Calculated properties

ordered Cd0.5Zn0.5SnAs2 (I-4, no. 82) (temperature: 300, mass of: Sn, mass: 207.2) was studied in Boltzmann equation in r2SCAN+rVV10, with Sn's mass set to 207.2, where its coherence fraction κC/(κP + κC) at room temperature from r2SCAN BTE calculations with one element's mass modified equals 0.55 %, its four-phonon scattering fraction for heat-carrying modes at room temperature from the Boltzmann transport equation with r2SCAN and an altered atomic mass for one element equals 22.6 %, its phonon mean free path at 50% cumulative lattice thermal conductivity at room temperature (BTE, r2SCAN, one element's mass changed) equals 342.6 nm, its BTE-calculated LTC along the a axis at room temperature using r2SCAN with one element assigned a different mass equals 12.39 W/(m K), its r2SCAN lattice thermal conductivity κ_lat in the b direction at room temperature from the Boltzmann transport equation with one element's mass altered equals 12.39 W/(m K) and its κL along c at room temperature (r2SCAN BTE, mass of one atomic species changed) equals 12.23 W/(m K).
Within Boltzmann equation in r2SCAN+rVV10, with Rb's mass set to 39, RbLiZnS2 (rubidium lithium zinc sulfide) (I-4m2, no. 119) (temperature: 300, grain: 50, mass of: Rb, mass: 39.0) is found to have a coherence fraction κC/(κP + κC) at room temperature from r2SCAN BTE calculations with one element's mass modified of 2.00 %, a four-phonon scattering fraction for heat-carrying modes at room temperature from the Boltzmann transport equation with r2SCAN and an altered atomic mass for one element of 13.6 %, a phonon mean free path at 50% cumulative lattice thermal conductivity at room temperature (BTE, r2SCAN, one element's mass changed) of 27.5 nm, a BTE-calculated LTC along the a axis at room temperature using r2SCAN with one element assigned a different mass of 5.21 W/(m K), a r2SCAN lattice thermal conductivity κ_lat in the b direction at room temperature from the Boltzmann transport equation with one element's mass altered of 5.21 W/(m K) and a κL along c at room temperature (r2SCAN BTE, mass of one atomic species changed) of 2.14 W/(m K).
Within Boltzmann equation in r2SCAN, with Si's mass set to 72.6, ordered MgSiSb1.5P0.5 (C2, no. 5) (temperature: 300, mass of: Si, mass: 72.6) is found to have a coherence fraction κC/(κP + κC) at room temperature from r2SCAN BTE calculations with one element's mass modified of 0.50 %, a four-phonon scattering fraction for heat-carrying modes at room temperature from the Boltzmann transport equation with r2SCAN and an altered atomic mass for one element of 9.4 %, a phonon mean free path at 50% cumulative lattice thermal conductivity at room temperature (BTE, r2SCAN, one element's mass changed) of 238.4 nm, a BTE-calculated LTC along the a axis at room temperature using r2SCAN with one element assigned a different mass of 10.59 W/(m K), a r2SCAN lattice thermal conductivity κ_lat in the b direction at room temperature from the Boltzmann transport equation with one element's mass altered of 10.13 W/(m K) and a κL along c at room temperature (r2SCAN BTE, mass of one atomic species changed) of 9.48 W/(m K).
B6P (R-3m, no. 166) (temperature: 300, mass of: P, mass: 74.9) was studied in Boltzmann equation in r2SCAN, with P's mass set to 74.9, where its coherence fraction κC/(κP + κC) at room temperature from r2SCAN BTE calculations with one element's mass modified equals 0.19 %, its four-phonon scattering fraction for heat-carrying modes at room temperature from the Boltzmann transport equation with r2SCAN and an altered atomic mass for one element equals 1.1 %, its phonon mean free path at 50% cumulative lattice thermal conductivity at room temperature (BTE, r2SCAN, one element's mass changed) equals 648.3 nm, its BTE-calculated LTC along the a axis at room temperature using r2SCAN with one element assigned a different mass equals 173.17 W/(m K), its r2SCAN lattice thermal conductivity κ_lat in the b direction at room temperature from the Boltzmann transport equation with one element's mass altered equals 173.17 W/(m K) and its κL along c at room temperature (r2SCAN BTE, mass of one atomic species changed) equals 153.29 W/(m K).
Within Boltzmann equation in r2SCAN, with Ge's mass set to 28.1, ordered Ge0.5Si0.5S2 (I-4, no. 82) (temperature: 300, mass of: Ge, mass: 28.1) is found to have a coherence fraction κC/(κP + κC) at room temperature from r2SCAN BTE calculations with one element's mass modified of 1.00 %, a four-phonon scattering fraction for heat-carrying modes at room temperature from the Boltzmann transport equation with r2SCAN and an altered atomic mass for one element of 11.0 %, a phonon mean free path at 50% cumulative lattice thermal conductivity at room temperature (BTE, r2SCAN, one element's mass changed) of 43.8 nm, a BTE-calculated LTC along the a axis at room temperature using r2SCAN with one element assigned a different mass of 10.10 W/(m K), a r2SCAN lattice thermal conductivity κ_lat in the b direction at room temperature from the Boltzmann transport equation with one element's mass altered of 10.10 W/(m K) and a κL along c at room temperature (r2SCAN BTE, mass of one atomic species changed) of 12.97 W/(m K).
chalcopyrite CuAlS2 (I-42d) (temperature: 300, mass of: Cu, mass: 27.0) was studied in Boltzmann equation in r2SCAN, with Cu's mass set to 27, where its coherence fraction κC/(κP + κC) at room temperature from r2SCAN BTE calculations with one element's mass modified equals 1.00 %, its four-phonon scattering fraction for heat-carrying modes at room temperature from the Boltzmann transport equation with r2SCAN and an altered atomic mass for one element equals 13.0 %, its phonon mean free path at 50% cumulative lattice thermal conductivity at room temperature (BTE, r2SCAN, one element's mass changed) equals 202.0 nm, its BTE-calculated LTC along the a axis at room temperature using r2SCAN with one element assigned a different mass equals 12.64 W/(m K), its r2SCAN lattice thermal conductivity κ_lat in the b direction at room temperature from the Boltzmann transport equation with one element's mass altered equals 12.64 W/(m K) and its κL along c at room temperature (r2SCAN BTE, mass of one atomic species changed) equals 13.44 W/(m K).
Within Boltzmann equation in r2SCAN, with Ti's mass set to 181, LuTiTaO6 (P21/c) (temperature: 300, mass of: Ti, mass: 181.0) is found to have a coherence fraction κC/(κP + κC) at room temperature from r2SCAN BTE calculations with one element's mass modified of 14.47 %, a four-phonon scattering fraction for heat-carrying modes at room temperature from the Boltzmann transport equation with r2SCAN and an altered atomic mass for one element of 7.1 %, a phonon mean free path at 50% cumulative lattice thermal conductivity at room temperature (BTE, r2SCAN, one element's mass changed) of 23.6 nm, a BTE-calculated LTC along the a axis at room temperature using r2SCAN with one element assigned a different mass of 4.92 W/(m K), a r2SCAN lattice thermal conductivity κ_lat in the b direction at room temperature from the Boltzmann transport equation with one element's mass altered of 3.65 W/(m K) and a κL along c at room temperature (r2SCAN BTE, mass of one atomic species changed) of 2.61 W/(m K).
Within Boltzmann equation in r2SCAN, with Sn's mass set to 28.1, SnSi3O8 (P3221) (temperature: 300, mass of: Sn, mass: 28.1) is found to have a coherence fraction κC/(κP + κC) at room temperature from r2SCAN BTE calculations with one element's mass modified of 30.00 %, a four-phonon scattering fraction for heat-carrying modes at room temperature from the Boltzmann transport equation with r2SCAN and an altered atomic mass for one element of 36.0 %, a phonon mean free path at 50% cumulative lattice thermal conductivity at room temperature (BTE, r2SCAN, one element's mass changed) of 13.5 nm, a BTE-calculated LTC along the a axis at room temperature using r2SCAN with one element assigned a different mass of 1.61 W/(m K), a r2SCAN lattice thermal conductivity κ_lat in the b direction at room temperature from the Boltzmann transport equation with one element's mass altered of 1.61 W/(m K) and a κL along c at room temperature (r2SCAN BTE, mass of one atomic species changed) of 3.35 W/(m K).
PtSi3P2 (P1, no. 1) (temperature: 300, grain: 20, mass of: Pt, mass: 28.1) was studied in Boltzmann equation in r2SCAN, with Pt's mass set to 28.1, where its coherence fraction κC/(κP + κC) at room temperature from r2SCAN BTE calculations with one element's mass modified equals 0.21 %, its four-phonon scattering fraction for heat-carrying modes at room temperature from the Boltzmann transport equation with r2SCAN and an altered atomic mass for one element equals 2.6 %, its phonon mean free path at 50% cumulative lattice thermal conductivity at room temperature (BTE, r2SCAN, one element's mass changed) equals 203.5 nm, its BTE-calculated LTC along the a axis at room temperature using r2SCAN with one element assigned a different mass equals 46.98 W/(m K), its r2SCAN lattice thermal conductivity κ_lat in the b direction at room temperature from the Boltzmann transport equation with one element's mass altered equals 51.74 W/(m K) and its κL along c at room temperature (r2SCAN BTE, mass of one atomic species changed) equals 47.81 W/(m K).
ordered ZnSe0.75S0.25 (R3m, no. 160) (temperature: 300, mass of: Se, mass: 127.6) was studied in Boltzmann equation in r2SCAN, with Se's mass set to 127.6, where its coherence fraction κC/(κP + κC) at room temperature from r2SCAN BTE calculations with one element's mass modified equals 1.37 %, its four-phonon scattering fraction for heat-carrying modes at room temperature from the Boltzmann transport equation with r2SCAN and an altered atomic mass for one element equals 14.6 %, its phonon mean free path at 50% cumulative lattice thermal conductivity at room temperature (BTE, r2SCAN, one element's mass changed) equals 222.7 nm, its BTE-calculated LTC along the a axis at room temperature using r2SCAN with one element assigned a different mass equals 15.37 W/(m K), its r2SCAN lattice thermal conductivity κ_lat in the b direction at room temperature from the Boltzmann transport equation with one element's mass altered equals 15.37 W/(m K) and its κL along c at room temperature (r2SCAN BTE, mass of one atomic species changed) equals 12.29 W/(m K).
Within Boltzmann equation in r2SCAN, with Sr's mass set to 137.3, Sr3Co(CN)3 (P63/m) (temperature: 300, mass of: Sr, mass: 137.3) is found to have a coherence fraction κC/(κP + κC) at room temperature from r2SCAN BTE calculations with one element's mass modified of 10.00 %, a four-phonon scattering fraction for heat-carrying modes at room temperature from the Boltzmann transport equation with r2SCAN and an altered atomic mass for one element of 28.0 %, a phonon mean free path at 50% cumulative lattice thermal conductivity at room temperature (BTE, r2SCAN, one element's mass changed) of 20.3 nm, a BTE-calculated LTC along the a axis at room temperature using r2SCAN with one element assigned a different mass of 1.59 W/(m K), a r2SCAN lattice thermal conductivity κ_lat in the b direction at room temperature from the Boltzmann transport equation with one element's mass altered of 1.59 W/(m K) and a κL along c at room temperature (r2SCAN BTE, mass of one atomic species changed) of 3.11 W/(m K).
Within Boltzmann equation in r2SCAN+rVV10, with Ca's mass set to 87.6, CaGaGeH (P3m1, no. 156) (temperature: 300, grain: 20, mass of: Ca, mass: 87.6) is found to have a coherence fraction κC/(κP + κC) at room temperature from r2SCAN BTE calculations with one element's mass modified of 1.16 %, a four-phonon scattering fraction for heat-carrying modes at room temperature from the Boltzmann transport equation with r2SCAN and an altered atomic mass for one element of 13.3 %, a phonon mean free path at 50% cumulative lattice thermal conductivity at room temperature (BTE, r2SCAN, one element's mass changed) of 20.9 nm, a BTE-calculated LTC along the a axis at room temperature using r2SCAN with one element assigned a different mass of 7.47 W/(m K), a r2SCAN lattice thermal conductivity κ_lat in the b direction at room temperature from the Boltzmann transport equation with one element's mass altered of 7.47 W/(m K) and a κL along c at room temperature (r2SCAN BTE, mass of one atomic species changed) of 5.29 W/(m K).
Within Boltzmann equation in r2SCAN, with Y's mass set to 23, YGaTeO6 (P-31c, no. 163) (temperature: 300, mass of: Y, mass: 23.0) is found to have a coherence fraction κC/(κP + κC) at room temperature from r2SCAN BTE calculations with one element's mass modified of 4.39 %, a four-phonon scattering fraction for heat-carrying modes at room temperature from the Boltzmann transport equation with r2SCAN and an altered atomic mass for one element of 2.1 %, a phonon mean free path at 50% cumulative lattice thermal conductivity at room temperature (BTE, r2SCAN, one element's mass changed) of 59.6 nm, a BTE-calculated LTC along the a axis at room temperature using r2SCAN with one element assigned a different mass of 13.78 W/(m K), a r2SCAN lattice thermal conductivity κ_lat in the b direction at room temperature from the Boltzmann transport equation with one element's mass altered of 13.78 W/(m K) and a κL along c at room temperature (r2SCAN BTE, mass of one atomic species changed) of 9.69 W/(m K).
MgS (magnesium sulfide) (F-43m, no. 216) (temperature: 300, grain: 20, mass of: Mg, mass: 65.4) was studied in Boltzmann equation in r2SCAN, with Mg's mass set to 65.4, where its coherence fraction κC/(κP + κC) at room temperature from r2SCAN BTE calculations with one element's mass modified equals 0.54 %, its four-phonon scattering fraction for heat-carrying modes at room temperature from the Boltzmann transport equation with r2SCAN and an altered atomic mass for one element equals 13.4 %, its phonon mean free path at 50% cumulative lattice thermal conductivity at room temperature (BTE, r2SCAN, one element's mass changed) equals 174.1 nm, its BTE-calculated LTC along the a axis at room temperature using r2SCAN with one element assigned a different mass equals 30.69 W/(m K), its r2SCAN lattice thermal conductivity κ_lat in the b direction at room temperature from the Boltzmann transport equation with one element's mass altered equals 30.69 W/(m K) and its κL along c at room temperature (r2SCAN BTE, mass of one atomic species changed) equals 30.69 W/(m K).
Within Boltzmann equation in r2SCAN+rVV10, with Al's mass set to 69.7, ordered Ga0.5Al0.5Sb (P-4m2, no. 115) (temperature: 300, mass of: Al, mass: 69.7) is found to have a coherence fraction κC/(κP + κC) at room temperature from r2SCAN BTE calculations with one element's mass modified of 0.00 %, a four-phonon scattering fraction for heat-carrying modes at room temperature from the Boltzmann transport equation with r2SCAN and an altered atomic mass for one element of 23.0 %, a phonon mean free path at 50% cumulative lattice thermal conductivity at room temperature (BTE, r2SCAN, one element's mass changed) of 637.5 nm, a BTE-calculated LTC along the a axis at room temperature using r2SCAN with one element assigned a different mass of 37.52 W/(m K), a r2SCAN lattice thermal conductivity κ_lat in the b direction at room temperature from the Boltzmann transport equation with one element's mass altered of 37.52 W/(m K) and a κL along c at room temperature (r2SCAN BTE, mass of one atomic species changed) of 36.86 W/(m K).
Within Boltzmann equation in r2SCAN, with Se's mass set to 32.1, ZnInPSe (R3m, no. 160) (temperature: 300, mass of: Se, mass: 32.1) is found to have a coherence fraction κC/(κP + κC) at room temperature from r2SCAN BTE calculations with one element's mass modified of 0.56 %, a four-phonon scattering fraction for heat-carrying modes at room temperature from the Boltzmann transport equation with r2SCAN and an altered atomic mass for one element of 20.1 %, a phonon mean free path at 50% cumulative lattice thermal conductivity at room temperature (BTE, r2SCAN, one element's mass changed) of 379.6 nm, a BTE-calculated LTC along the a axis at room temperature using r2SCAN with one element assigned a different mass of 23.60 W/(m K), a r2SCAN lattice thermal conductivity κ_lat in the b direction at room temperature from the Boltzmann transport equation with one element's mass altered of 23.60 W/(m K) and a κL along c at room temperature (r2SCAN BTE, mass of one atomic species changed) of 24.14 W/(m K).
Within Boltzmann equation in r2SCAN, with Th's mass set to 91.2, Ca6ThO8 (calcium thorium oxide) (Fm-3m, no. 225) (temperature: 300, grain: 20, mass of: Th, mass: 91.2) is found to have a coherence fraction κC/(κP + κC) at room temperature from r2SCAN BTE calculations with one element's mass modified of 10.31 %, a four-phonon scattering fraction for heat-carrying modes at room temperature from the Boltzmann transport equation with r2SCAN and an altered atomic mass for one element of 10.7 %, a phonon mean free path at 50% cumulative lattice thermal conductivity at room temperature (BTE, r2SCAN, one element's mass changed) of 26.5 nm, a BTE-calculated LTC along the a axis at room temperature using r2SCAN with one element assigned a different mass of 4.55 W/(m K), a r2SCAN lattice thermal conductivity κ_lat in the b direction at room temperature from the Boltzmann transport equation with one element's mass altered of 4.55 W/(m K) and a κL along c at room temperature (r2SCAN BTE, mass of one atomic species changed) of 4.55 W/(m K).
ordered GeSe0.5S0.5 (Pmc21, no. 26) (temperature: 300, mass of: S, mass: 79.0) was studied in Boltzmann equation in r2SCAN+rVV10, with S's mass set to 79, where its coherence fraction κC/(κP + κC) at room temperature from r2SCAN BTE calculations with one element's mass modified equals 3.00 %, its four-phonon scattering fraction for heat-carrying modes at room temperature from the Boltzmann transport equation with r2SCAN and an altered atomic mass for one element equals 11.0 %, its phonon mean free path at 50% cumulative lattice thermal conductivity at room temperature (BTE, r2SCAN, one element's mass changed) equals 24.9 nm, its BTE-calculated LTC along the a axis at room temperature using r2SCAN with one element assigned a different mass equals 9.58 W/(m K), its r2SCAN lattice thermal conductivity κ_lat in the b direction at room temperature from the Boltzmann transport equation with one element's mass altered equals 3.49 W/(m K) and its κL along c at room temperature (r2SCAN BTE, mass of one atomic species changed) equals 1.50 W/(m K).
Within Boltzmann equation in r2SCAN+rVV10, with Si's mass set to 112.4, chalcopyrite CdSiAs2 (I-42d, no. 122) (temperature: 300, mass of: Si, mass: 112.4) is found to have a coherence fraction κC/(κP + κC) at room temperature from r2SCAN BTE calculations with one element's mass modified of 1.31 %, a four-phonon scattering fraction for heat-carrying modes at room temperature from the Boltzmann transport equation with r2SCAN and an altered atomic mass for one element of 12.6 %, a phonon mean free path at 50% cumulative lattice thermal conductivity at room temperature (BTE, r2SCAN, one element's mass changed) of 221.0 nm, a BTE-calculated LTC along the a axis at room temperature using r2SCAN with one element assigned a different mass of 8.25 W/(m K), a r2SCAN lattice thermal conductivity κ_lat in the b direction at room temperature from the Boltzmann transport equation with one element's mass altered of 8.25 W/(m K) and a κL along c at room temperature (r2SCAN BTE, mass of one atomic species changed) of 7.71 W/(m K).
Sr6HfSe8 (Fm-3m) (temperature: 300, grain: 20, mass of: Se, mass: 35.0) was studied in Boltzmann equation in r2SCAN, with Se's mass set to 35, where its coherence fraction κC/(κP + κC) at room temperature from r2SCAN BTE calculations with one element's mass modified equals 5.10 %, its four-phonon scattering fraction for heat-carrying modes at room temperature from the Boltzmann transport equation with r2SCAN and an altered atomic mass for one element equals 6.1 %, its phonon mean free path at 50% cumulative lattice thermal conductivity at room temperature (BTE, r2SCAN, one element's mass changed) equals 61.3 nm, its BTE-calculated LTC along the a axis at room temperature using r2SCAN with one element assigned a different mass equals 3.61 W/(m K), its r2SCAN lattice thermal conductivity κ_lat in the b direction at room temperature from the Boltzmann transport equation with one element's mass altered equals 3.61 W/(m K) and its κL along c at room temperature (r2SCAN BTE, mass of one atomic species changed) equals 3.61 W/(m K).
CuAlTe2 (copper aluminum telluride) (I-42d, no. 122) (temperature: 300, mass of: Cu, mass: 28.0) was studied in Boltzmann equation in r2SCAN, with Cu's mass set to 28, where its coherence fraction κC/(κP + κC) at room temperature from r2SCAN BTE calculations with one element's mass modified equals 1.00 %, its four-phonon scattering fraction for heat-carrying modes at room temperature from the Boltzmann transport equation with r2SCAN and an altered atomic mass for one element equals 22.0 %, its phonon mean free path at 50% cumulative lattice thermal conductivity at room temperature (BTE, r2SCAN, one element's mass changed) equals 441.4 nm, its BTE-calculated LTC along the a axis at room temperature using r2SCAN with one element assigned a different mass equals 25.70 W/(m K), its r2SCAN lattice thermal conductivity κ_lat in the b direction at room temperature from the Boltzmann transport equation with one element's mass altered equals 25.70 W/(m K) and its κL along c at room temperature (r2SCAN BTE, mass of one atomic species changed) equals 24.46 W/(m K).
ordered Hg0.5Zn0.5Se0.5S0.5 (R3m, no. 160) (temperature: 300, mass of: Se, mass: 32.1) was studied in Boltzmann equation in r2SCAN+rVV10, with Se's mass set to 32.1, where its coherence fraction κC/(κP + κC) at room temperature from r2SCAN BTE calculations with one element's mass modified equals 5.34 %, its four-phonon scattering fraction for heat-carrying modes at room temperature from the Boltzmann transport equation with r2SCAN and an altered atomic mass for one element equals 36.0 %, its phonon mean free path at 50% cumulative lattice thermal conductivity at room temperature (BTE, r2SCAN, one element's mass changed) equals 9.7 nm, its BTE-calculated LTC along the a axis at room temperature using r2SCAN with one element assigned a different mass equals 2.12 W/(m K), its r2SCAN lattice thermal conductivity κ_lat in the b direction at room temperature from the Boltzmann transport equation with one element's mass altered equals 2.12 W/(m K) and its κL along c at room temperature (r2SCAN BTE, mass of one atomic species changed) equals 0.99 W/(m K).
chalcopyrite ZnSnP2 (I-42d, no. 122) (temperature: 300, mass of: Zn, mass: 112.4) was studied in Boltzmann equation in r2SCAN+rVV10, with Zn's mass set to 112.4, where its coherence fraction κC/(κP + κC) at room temperature from r2SCAN BTE calculations with one element's mass modified equals 0.74 %, its four-phonon scattering fraction for heat-carrying modes at room temperature from the Boltzmann transport equation with r2SCAN and an altered atomic mass for one element equals 13.1 %, its phonon mean free path at 50% cumulative lattice thermal conductivity at room temperature (BTE, r2SCAN, one element's mass changed) equals 324.9 nm, its BTE-calculated LTC along the a axis at room temperature using r2SCAN with one element assigned a different mass equals 30.79 W/(m K), its r2SCAN lattice thermal conductivity κ_lat in the b direction at room temperature from the Boltzmann transport equation with one element's mass altered equals 30.79 W/(m K) and its κL along c at room temperature (r2SCAN BTE, mass of one atomic species changed) equals 32.44 W/(m K).
Within Boltzmann equation in r2SCAN, with Mg's mass set to 200.6, ordered Mg0.5Hg0.5Te (I-42d, no. 122) (temperature: 300, mass of: Mg, mass: 200.6) is found to have a coherence fraction κC/(κP + κC) at room temperature from r2SCAN BTE calculations with one element's mass modified of 7.22 %, a four-phonon scattering fraction for heat-carrying modes at room temperature from the Boltzmann transport equation with r2SCAN and an altered atomic mass for one element of 35.4 %, a phonon mean free path at 50% cumulative lattice thermal conductivity at room temperature (BTE, r2SCAN, one element's mass changed) of 41.4 nm, a BTE-calculated LTC along the a axis at room temperature using r2SCAN with one element assigned a different mass of 1.13 W/(m K), a r2SCAN lattice thermal conductivity κ_lat in the b direction at room temperature from the Boltzmann transport equation with one element's mass altered of 1.13 W/(m K) and a κL along c at room temperature (r2SCAN BTE, mass of one atomic species changed) of 1.18 W/(m K).
Within Boltzmann equation in r2SCAN, with K's mass set to 23, K2AgP (potassium silver phosphide) (Cmcm, no. 63) (temperature: 300, mass of: K, mass: 23.0) is found to have a coherence fraction κC/(κP + κC) at room temperature from r2SCAN BTE calculations with one element's mass modified of 8.79 %, a four-phonon scattering fraction for heat-carrying modes at room temperature from the Boltzmann transport equation with r2SCAN and an altered atomic mass for one element of 11.8 %, a phonon mean free path at 50% cumulative lattice thermal conductivity at room temperature (BTE, r2SCAN, one element's mass changed) of 10.5 nm, a BTE-calculated LTC along the a axis at room temperature using r2SCAN with one element assigned a different mass of 1.89 W/(m K), a r2SCAN lattice thermal conductivity κ_lat in the b direction at room temperature from the Boltzmann transport equation with one element's mass altered of 1.54 W/(m K) and a κL along c at room temperature (r2SCAN BTE, mass of one atomic species changed) of 2.19 W/(m K).
Within Boltzmann equation in r2SCAN+rVV10, with Mg's mass set to 65.4, ordered Mg0.25Zn0.75Te (I-42m, no. 121) (temperature: 300, mass of: Mg, mass: 65.4) is found to have a coherence fraction κC/(κP + κC) at room temperature from r2SCAN BTE calculations with one element's mass modified of 1.06 %, a four-phonon scattering fraction for heat-carrying modes at room temperature from the Boltzmann transport equation with r2SCAN and an altered atomic mass for one element of 20.9 %, a phonon mean free path at 50% cumulative lattice thermal conductivity at room temperature (BTE, r2SCAN, one element's mass changed) of 318.9 nm, a BTE-calculated LTC along the a axis at room temperature using r2SCAN with one element assigned a different mass of 12.44 W/(m K), a r2SCAN lattice thermal conductivity κ_lat in the b direction at room temperature from the Boltzmann transport equation with one element's mass altered of 12.44 W/(m K) and a κL along c at room temperature (r2SCAN BTE, mass of one atomic species changed) of 11.94 W/(m K).
Within Boltzmann equation in r2SCAN, with As's mass set to 31, ordered BeGeAs0.5P1.5 (C2, no. 5) (temperature: 300, mass of: As, mass: 31.0) is found to have a coherence fraction κC/(κP + κC) at room temperature from r2SCAN BTE calculations with one element's mass modified of 0.14 %, a four-phonon scattering fraction for heat-carrying modes at room temperature from the Boltzmann transport equation with r2SCAN and an altered atomic mass for one element of 5.3 %, a phonon mean free path at 50% cumulative lattice thermal conductivity at room temperature (BTE, r2SCAN, one element's mass changed) of 442.4 nm, a BTE-calculated LTC along the a axis at room temperature using r2SCAN with one element assigned a different mass of 58.14 W/(m K), a r2SCAN lattice thermal conductivity κ_lat in the b direction at room temperature from the Boltzmann transport equation with one element's mass altered of 56.76 W/(m K) and a κL along c at room temperature (r2SCAN BTE, mass of one atomic species changed) of 54.04 W/(m K).
BaLaCuS3 (Pnma) (temperature: 300, mass of: Ba, mass: 87.6) was studied in Boltzmann equation in r2SCAN, with Ba's mass set to 87.6, where its coherence fraction κC/(κP + κC) at room temperature from r2SCAN BTE calculations with one element's mass modified equals 11.58 %, its four-phonon scattering fraction for heat-carrying modes at room temperature from the Boltzmann transport equation with r2SCAN and an altered atomic mass for one element equals 5.7 %, its phonon mean free path at 50% cumulative lattice thermal conductivity at room temperature (BTE, r2SCAN, one element's mass changed) equals 29.3 nm, its BTE-calculated LTC along the a axis at room temperature using r2SCAN with one element assigned a different mass equals 1.96 W/(m K), its r2SCAN lattice thermal conductivity κ_lat in the b direction at room temperature from the Boltzmann transport equation with one element's mass altered equals 2.33 W/(m K) and its κL along c at room temperature (r2SCAN BTE, mass of one atomic species changed) equals 1.71 W/(m K).
DySbTe3 (R3m) (temperature: 300, mass of: Dy, mass: 209.0) was studied in Boltzmann equation in r2SCAN+rVV10, with Dy's mass set to 209, where its coherence fraction κC/(κP + κC) at room temperature from r2SCAN BTE calculations with one element's mass modified equals 2.45 %, its four-phonon scattering fraction for heat-carrying modes at room temperature from the Boltzmann transport equation with r2SCAN and an altered atomic mass for one element equals 6.7 %, its phonon mean free path at 50% cumulative lattice thermal conductivity at room temperature (BTE, r2SCAN, one element's mass changed) equals 34.6 nm, its BTE-calculated LTC along the a axis at room temperature using r2SCAN with one element assigned a different mass equals 2.91 W/(m K), its r2SCAN lattice thermal conductivity κ_lat in the b direction at room temperature from the Boltzmann transport equation with one element's mass altered equals 2.91 W/(m K) and its κL along c at room temperature (r2SCAN BTE, mass of one atomic species changed) equals 0.91 W/(m K).
Within Boltzmann equation in r2SCAN, with Mg's mass set to 65.4, ordered Mg0.5Zn0.5O (Pna21, no. 33) (temperature: 300, mass of: Mg, mass: 65.4) is found to have a coherence fraction κC/(κP + κC) at room temperature from r2SCAN BTE calculations with one element's mass modified of 0.91 %, a four-phonon scattering fraction for heat-carrying modes at room temperature from the Boltzmann transport equation with r2SCAN and an altered atomic mass for one element of 8.0 %, a phonon mean free path at 50% cumulative lattice thermal conductivity at room temperature (BTE, r2SCAN, one element's mass changed) of 124.2 nm, a BTE-calculated LTC along the a axis at room temperature using r2SCAN with one element assigned a different mass of 41.32 W/(m K), a r2SCAN lattice thermal conductivity κ_lat in the b direction at room temperature from the Boltzmann transport equation with one element's mass altered of 40.11 W/(m K) and a κL along c at room temperature (r2SCAN BTE, mass of one atomic species changed) of 44.96 W/(m K).
ordered Mg0.25Cd0.75Se (P-43m, no. 215) (temperature: 300, grain: 20, mass of: Mg, mass: 112.4) was studied in Boltzmann equation in r2SCAN+rVV10, with Mg's mass set to 112.4, where its coherence fraction κC/(κP + κC) at room temperature from r2SCAN BTE calculations with one element's mass modified equals 2.78 %, its four-phonon scattering fraction for heat-carrying modes at room temperature from the Boltzmann transport equation with r2SCAN and an altered atomic mass for one element equals 36.9 %, its phonon mean free path at 50% cumulative lattice thermal conductivity at room temperature (BTE, r2SCAN, one element's mass changed) equals 121.0 nm, its BTE-calculated LTC along the a axis at room temperature using r2SCAN with one element assigned a different mass equals 6.28 W/(m K), its r2SCAN lattice thermal conductivity κ_lat in the b direction at room temperature from the Boltzmann transport equation with one element's mass altered equals 6.28 W/(m K) and its κL along c at room temperature (r2SCAN BTE, mass of one atomic species changed) equals 6.28 W/(m K).
Ba3Si2As4 (C2/c) (temperature: 300, grain: 20, mass of: Ba, mass: 87.6) was studied in Boltzmann equation in r2SCAN+rVV10, with Ba's mass set to 87.6, where its coherence fraction κC/(κP + κC) at room temperature from r2SCAN BTE calculations with one element's mass modified equals 11.00 %, its four-phonon scattering fraction for heat-carrying modes at room temperature from the Boltzmann transport equation with r2SCAN and an altered atomic mass for one element equals 12.0 %, its phonon mean free path at 50% cumulative lattice thermal conductivity at room temperature (BTE, r2SCAN, one element's mass changed) equals 18.8 nm, its BTE-calculated LTC along the a axis at room temperature using r2SCAN with one element assigned a different mass equals 1.91 W/(m K), its r2SCAN lattice thermal conductivity κ_lat in the b direction at room temperature from the Boltzmann transport equation with one element's mass altered equals 1.60 W/(m K) and its κL along c at room temperature (r2SCAN BTE, mass of one atomic species changed) equals 1.69 W/(m K).